First-principles data

low-cristobalite SiO$_{2}$ (101) facet terminated by single silanols at 4.9/nm², C atom (in a molecule with no bond to the surface; bonded to H, O and 2 C) of intact adsorbed iPrOH, coverage 0.61 per nm² by HSE06 ΔSCF on r2SCAN+rVV10 geometries (remark: not checked against measurements) => core-level C 1s binding-energy shift (relative to C bonded to H, O and 2 C in gaseous iPrOH) 0.27 eV
bare Ru(0001) surface, C atom (in CH3; bonded to 3 H, and to 3 Ru of the surface; one of 2 alike) of reacted InMe3 (split into CH3In (on Ru) and 2 × CH3 (on Ru)), coverage 0.99 per nm² by r2SCAN ΔSCF on r2SCAN+rVV10 geometries (remark: not checked against measurements; other products may be lower) => shift in carbon 1s binding energy from that of carbon bonded to 3 H and In in trimethylindium vapour, on adding the work function of the surface without the adsorbate -0.14 eV, initial-state part of the C 1s shift (relative to C bonded to 3 H and In in gaseous InMe3, after adding the adsorbate-free surface's work function) 2.68 eV, final-state (screening) part of the C 1s shift (relative to C bonded to 3 H and In in gaseous InMe3, after adding the adsorbate-free surface's work function) -2.82 eV
bare monoclinic HfO2(-111), C atom (in CHO2; bonded to H and 2 O) of reacted HCOOH (split into CHO2 (on Hf) and H (on O)), coverage 0.76 per nm² by r2SCAN ΔSCF on r2SCAN+rVV10 geometries (remark: not checked against measurements; other products may be lower; less sure, as electrons probably drifted into a level that the hole pulls down) => C 1s XPS peak shift on the binding-energy scale (zero at C bonded to H and 2 O in gas-phase HCOOH) -1.58 eV, final-state (screening) part of the C 1s shift (relative to C bonded to H and 2 O in gaseous HCOOH) -2.20 eV
bare Mo(110) surface, C atom (bonded to 3 H and C, and to Mo of the surface) of intact adsorbed acetylacetone (enol), coverage 0.89 per nm² by RPBE ΔSCF on r2SCAN+rVV10 geometries (remark: not checked against measurements) => core-level C 1s binding-energy shift (relative to C bonded to 3 H and C in gaseous Hacac, 1.49 Å from its heavy neighbour, after adding the adsorbate-free surface's work function) -1.56 eV